Calculated properties

crystal & case & theory & remark & ¹⁷O quadrupole coupling constant (C_Q) [MHz] \\
\hline
amorphous form of InGaZnO$_4$ & O atom (bonded to 3 In and 1 Zn; 2.77 Å from the defect) at an O vacancy holding two H (charge +2; as one H on metal and a hydroxyl; the missing O was bonded to 3 In and 1 Zn; nearest metals In at 1.8 Å, Zn at 2.0 Å, In at 2.4 Å, In at 2.6 Å and Ga at 3.5 Å) & LAK on r2SCAN geometries & such values missed their lab check; a learned potential made the glass; includes a lasting rearrangement of the glass & 2.62 \\